| Crystal | Symmetry | Theory | Elastic Debye temperature [K] |
|---|---|---|---|
| monoclinic Y8FeGa2 intermetallic | #12 | DFT (PBEsol) | 205.0 |